Computed values

Calculations on a 4-layer stack of WSe2 in AbA BaB AcA CaC stacking (sites lettered from the bottom, anions in capitals) with rev-vdW-DF2 with spin-orbit coupling (remark: not checked against measurements) yield an atom-averaged electrostatic potential of layer 2 minus that of layer 1 (counting from the bottom) of 8.8 mV, an atom-averaged electrostatic potential of layer 3 minus that of layer 2 (counting from the bottom) of -51.2 mV and an atom-averaged electrostatic potential of layer 4 minus that of layer 3 (counting from the bottom) of -10.7 mV.

Calculations on the band of the bend of OH bonded to Si (mixed with the Si-O stretch of OH bonded to Si; 6 modes per cell) at the reacting site after the step O-H* + MoOCl4 → O-MoOCl3* + HCl on α-cristobalite SiO2(101) with 4.9 single silanols per nm² (1.6 nm² cell) with rev-vdW-DF2 (remark: such values missed their lab check in r2SCAN+rVV10; the product may have lower forms) yield an intensity-weighted band centre (harmonic) of 882 1/cm.

With HSE06 on r2SCAN geometries, we obtain for an O atom (bonded to 3 In and 1 Zn at 2.11 to 2.21 Å) in amorphous multicomponent oxide with In, Ga and Zn cations in a mole ratio of 4:2:3 (defect-free, quenched sample 2) (remark: such values missed their lab check; a learned potential made the glass) a ¹⁷O quadrupolar coupling constant C_Q of -3.42 MHz.

With rev-vdW-DF2//r2SCAN+rVV10, we obtain for the ligand transfer F* + GeCl4 → Cl* + GeFCl3, which hands Cl to a top Zn atom (originally bonded to 4 F and 1 O) on fluorinated wurtzite ZnO(10-10), with 11.9 F per nm² (1.34 nm² cell) (remark: r2SCAN+rVV10 missed its lab check on barriers; the surface is metastable, as it has a lower form) an activation energy from the adsorbed state of 0.50 eV, an energy of the transition state relative to the isolated reactants of 0.10 eV, an E_TS − E_products(ads) of 0.86 eV and an E_a,overall (largest rise from any state to a later one, incl. desorption) of 0.50 eV.

Calculations on a native Al interstitial in orthorhombic Cu3Al (Pmmn, no. 59) (with the a axis shorter than b) with LAK + defect scattering theory (remark: not checked against measurements; may not be converged with the cell's size; a host atom left its site as it relaxed; may depend on the cell's size; another form has nearly the same energy) yield an average residual resistivity per at.% over crystal directions, dilute limit of 8.61 μΩ cm per at.%.

With optB86b-vdW, we obtain for R-type 2L-WS2 in a sliding-induced stacking transition from AbA BcB to AbA CaC (under a vertical pressure of 8 GPa, sites lettered from the bottom, anions in capitals) (remark: not checked against measurements; sensitive to the choice of valence shells) a line energy of a shear domain wall in the Frenkel-Kontorova model of 1.916 eV/nm, a formation energy of a tensile domain wall within the FK model of 3.045 eV/nm and a domain wall (DW) width (tensile type, Frenkel-Kontorova estimate) of 3.43 nm.

With r2SCAN+rVV10, we obtain for the reaction GeH4(g) → GeH3* + H* (dissociative adsorption; GeH3 goes to the Al rest atom and H to the Al adatom) at an adatom and the nearest rest atom (bare Al and bare Al) on clean AlN(0001)-2×2 with Al adatoms (1.00 nm² cell) (remark: not checked against measurements) an adsorption energy before reaction (negative if bound) of -0.53 eV.

With HSE06-D3//r2SCAN+rVV10, we obtain for Si2Cl6 adsorbed on bare amorphous InGaZnO4 (coverage 0.86 per nm², intact) (remark: not checked against measurements; one small patch, and a learned potential made the glass; at best metastable, as a reacted form is lower in r2SCAN+rVV10) an adsorption energy, negative when adsorption is favourable of -2.12 eV.

With PBE0-D3(BJ)//ωB97X-D3(BJ), we obtain for the RhCl2⁻ + H dissociation channel of electron attachment to an isolated RhHCl2 molecule (remark: not checked against measurements; a ground state's spin is unsure) a 0 K thermochemical threshold energy of -0.91 eV.

With harmonic transition-state theory on RPBE//rev-vdW-DF2, we obtain for the reaction Al(CH3CH(CH2)CH3)(acac)* → Al(CH3CH(CH2)CH3)* + acac* on Al-terminated θ-CuAl2(001) (acac: acetylacetonate) (remark: the surface itself rearranges; DFT didn't follow the whole path) a lg(k_rev/s⁻¹) at 300 °C, site-normalised, unit coverages of 7.4.

With PBE0-D3(BJ)/SMD//B3LYP-D4, we obtain for the aqueous reaction H3PO4 + Al(OH)2(OAlF2(H2O))(H2O) → P(O)(OH)2(OAlF2(H2O)) + Al(OH)3(H2O) (undissociated molecules at 1 mol/L in pure water, no explicit solvent) (remark: checked against only a few measurements) a ΔG at 25 °C of 6.4 kJ mol⁻¹.

Calculations on HNEtMe adsorbed on Ru(0001), with a quarter layer of O in hcp hollows (2×2) (coverage 0.99 per nm², intact) with rev-vdW-DF2 yield a shortest N_ads–Ru_surf bond distance of 2.29 angstrom.

With HSE06 ΔSCF, we obtain for a Hf atom (bonded to 5 O at 1.96 to 2.24 Å; 2.1 Å from the defect's centre; 0.6 Å into the amorphous HfO2 from the interface) at an O vacancy with added NH (charge +4; 0.4 Å into the amorphous InGaZn4O7 from the interface) in a stack of amorphous HfO2 on an amorphous InGaZn4O7 substrate (remark: atoms' shifts narrowly missed their lab check; one small model of the interface; includes a wider rearrangement of the stack; atoms move off their sites; the passivant doesn't stay bonded at the defect; the frozen core made Hf's shifts 21% too large in test molecules) a Hf 4f chemical shift from the average binding energy in the bulk-like region of the amorphous HfO2 in the absence of the defect of 0.49 eV.

With r2SCAN+rVV10, we obtain for the etch step (*Si)SiF3 + HF(g) + NH3(g) → *SiH + NH3(g) + SiF4(g) (HF breaking the last Si-Si back bond, with NH3 as the proton's relay; once the site has reacted with 2 HF) on Si(110), with one H on each top Si atom (1.25 nm² cell) (remark: its k-points omit Γ, so the gap may be too wide; may include the relief of strain in an etched pit) a highest occupied energy level of the slab relative to vacuum after the reaction step and removal of any gaseous product of -5.35 eV and a bottom of the slab's unoccupied states relative to vacuum at the end of the step, with any evolved gas removed of -3.23 eV.

Calculations on a vacuum-separated Hf0.5Zr0.5O2 (-101) slab containing 8 cation layers and constructed from the monoclinic structure (space group P21/c) (Hf and Zr in alternate planes, with 3 × (O replaced by 2 F) on each face per 35 Å² cell) with r2SCAN+rVV10 (remark: not checked against measurements) yield a percentage change from bulk in the separation of cation layers 1 and 2 (labelled from the surface inwards, mean of upper and lower faces) of 9.4 %, a percentage change from bulk in the separation of cation layers 2 and 3 (labelled from the surface inwards, mean of upper and lower faces) of 2.2 %, a percentage change from bulk in the separation of cation layers 3 and 4 (labelled from the surface inwards, mean of upper and lower faces) of -0.8 % and a percentage change from bulk in the separation of cation layers 4 and 5 (labelled from the surface inwards, mean of upper and lower faces) of -0.9 %.

Calculations on an interstitial H atom close to the interface of HfO2/SiO2 with Si0.75Ge0.25(001) pseudomorphically strained to Si (0.4 Å into the Si0.75Ge0.25 from interface 4, the lower (001) face of Si0.75Ge0.25 against SiO2, bonded to 2 Si at charge +1, bonded to 1 Si at charge -1) with HISS (remark: one site in one model; its depth differs with its charge; the same calculation in HSE06 missed its lab check) yield an effective Hubbard correlation energy U of the defect at charge 0 of -1.53 eV.

Calculations on diffusion of Ge-site Se via Ge vacancies in alpha-germanium (path: the lowest for long-range travel, charge -2) with r2SCAN (remark: this method missed its lab check) yield a lowest eigenvalue of the saddle-point elastic dipole tensor relative to the orientation-averaged ground state (positive for lattice expansion) of -5.2 eV, an intermediate principal value of the saddle-point elastic dipole tensor relative to the orientation-averaged ground state (positive = expansive) of -0.4 eV and a largest eigenvalue of ΔP_ij = P_ij(saddle) − ⟨P_ij(ground state)⟩ averaged over orientations (positive for lattice expansion) of 1.8 eV.

Calculations on SiClF* on Co/Si-terminated CoSi(100) with optB88-vdW//rev-vdW-DF2 (remark: the same calculation in rev-vdW-DF2 missed its lab check) yield a formation energy relative to HF(g), SiH4(g), HCl(g) and H2(g) of -2.83 eV.

Calculations on MeOH adsorbed on bare monoclinic HfO2(-111) (coverage 0.76 per nm², intact) with rev-vdW-DF2//r2SCAN+rVV10 yield an adsorption energy, negative when adsorption is favourable of -1.36 eV.

With rev-vdW-DF2//r2SCAN+rVV10, we obtain for tetrakis(dimethylamido)hafnium adsorbed on Mo(110) (clean surface) (1.12 nm² cell) (remark: this method missed its lab check on desorption) a molecular ΔE_ads (negative for binding) of -3.24 eV.

With HSE06-D3(BJ)//r2SCAN+rVV10, we obtain for the reaction Si2H5* → SiH(SiH3)* + H* (decomposition of an adsorbed fragment; the group's H moves to a surface Ge atom that is two bonds from its site, and its Si atom bonds to a surface Ge atom that is two bonds from its site) at the two atoms of one dimer (Ge-Si2H5 and Ge-H) on Si(001) 2×1 surface with the first layer replaced by Ge, without co-adsorbates (2.36 nm² cell) (remark: not checked against measurements; a state with two lone dangling bonds may have a lower, spin-polarized form) an energy change of the reaction of 0.17 eV.

Calculations on an isolated neutral Na–V atom pair (lowest electronic state found, relative to the separate atoms) with scalar-relativistic ωB97M-V (remark: not checked against measurements) yield a pair potential V(r) at r = 0.15 Å of 8955.9 eV, a pair potential V(r) at r = 0.2 Å of 5118.0 eV, a pair potential V(r) at r = 0.25 Å of 3200.9 eV, a pair potential V(r) at r = 0.3 Å of 2159.6 eV, a pair potential V(r) at r = 0.35 Å of 1534.1 eV and a pair potential V(r) at r = 0.4 Å of 1080.6 eV.

Calculations on the reaction CH2C(O)CCHCHC* → CHC(O)CCHCHC* + H* on Rh(211) with rev-vdW-DF2 (remark: not checked against measurements) yield a ΔE of reaction with adsorbates at infinite separation of 0.01 eV.

With r2SCAN+rVV10//rev-vdW-DF2, we obtain for SiI3N(C(CH3)(NCH3))(CH3)(a) fragmentation to SiI2N(C(CH3)(NCH3))(CH3)(a) + I(a) on (111)-oriented NiSi2 with a terminating layer of Si (remark: not checked against measurements; a lower, chelated state may have been missed) a ΔE of reaction with adsorbates at infinite separation of -1.69 eV.

With r2SCAN+rVV10//rev-vdW-DF2, we obtain for the reaction ScI* → Sc* + I* on Al/Sc-terminated Al3Sc(111) precovered with 13.8 Al per nm² (1.16 nm² cell) (remark: this method puts whole depositions too far uphill) a ΔE of reaction with adsorbates at infinite separation of 1.12 eV.

Calculations on rhombohedral Al5Mo (R-3c, no. 167) (stoichiometric crystal) with r2SCAN + transition-state theory with r2SCAN vibrations (remark: this method missed its lab check on diffusion in compounds; a lower path may exist) yield an E_a of Al net-transport diffusivity (not tracer) at 300 °C, ⊥ c of 1.45 eV, a log10 of the mass-transport (not tracer) diffusion coefficient of Al in cm²/s at 100 °C in the basal plane of -21.4, a log10 of the mass-transport (not tracer) diffusion coefficient of Al in cm²/s at 300 °C in the basal plane of -14.5, a log10 of the mass-transport (not tracer) diffusion coefficient of Al in cm²/s at 400 °C in the basal plane of -12.6, an in-plane (basal) D_0 for net mass transport of Al, non-tracer of 0.02 cm²/s and a ΔV* for Al diffusion ⊥ c (net transport, not tracer) of 0.78 atomic volumes.

Calculations on the gas-phase reaction V(NMe2)4 → VH(NMe2)3 + MeN=CH2 with transition-state theory on r2SCAN-D4//PBE0-D3(BJ) (remark: not checked against measurements; the saddle lies below the separated products) yield a log10 of the high-pressure-limit rate constant in s⁻¹ at 200 °C of -9.1, a log10 of the high-pressure-limit rate constant in s⁻¹ at 300 °C of -5.1 and a log10 of the high-pressure-limit rate constant in s⁻¹ at 400 °C of -2.2.

Calculations on a defect pair of interstitial H and a F-for-O substitution in C-type yttrium sesquioxide (charge 0, atom: O with 4 Y at 2.19 to 2.35 Å, 4.6 Å from the defect) with PBEsol ΔSCF on r2SCAN geometries (remark: such values missed their lab check) yield a binding-energy shift of the O 1s photoemission peak from its position in the defect-free material of 0.24 eV.

With RPBE + transition-state theory with r2SCAN vibrations, we obtain for orthorhombic Al3Ni (Pnma, no. 62) (stoichiometric crystal) (remark: the same calculation in r2SCAN missed its lab check on diffusion in compounds; leaves out a mechanism that could be faster; a lower path may exist) an activation energy for net-transport (not tracer) diffusion of Al along the a axis at 300 °C of 1.87 eV, a log10 D_Al (cm²/s) at 100 °C, ∥ a, net transport, not tracer of -26.6, a log10 D_Al (cm²/s) at 300 °C, ∥ a, net transport, not tracer of -17.7 and a log10 D_Al (cm²/s) at 400 °C, ∥ a, net transport, not tracer of -15.3.

Calculations on a random distribution of Mo on the Ta sublattice of trigonal tantalum heminitride (P-3m1, no. 164) (3.0 per 100 lattice sites, or 5% of the Ta sites, atoms at rest, averaged over directions) with PBEsol + Kubo-Greenwood (remark: not checked against measurements; the extrapolation to zero broadening is over 20% unsure) yield an electrical resistivity in the T → 0 limit of 13.6 μΩ cm and a residual resistivity per unit defect concentration of 4.5 μΩ cm per % of sites.

With RPBE + transition-state theory with r2SCAN vibrations, we obtain for the Cu vacancy on the Al/Cu-terminated (100) surface of C2/m CuAl (ideal cut, lowest-energy termination, cell with β = 125°) (remark: the same calculation in r2SCAN missed its lab check on pure metals' adatoms; this ideal face wouldn't be stable in equilibrium) a decimal logarithm of the defect diffusivity in cm²/s for surface migration along [0-10] at 300 °C of -9.1.

With ωB97M-V//ωB97X-D3(BJ), we obtain for the gas-phase ion-pair formation e⁻ + Si(NMe2)3(OiPr) → Si(NMe2)3⁺ + OiPr⁻ + e⁻ (remark: not checked against measurements) a 0 K thermochemical threshold energy of 8.41 eV.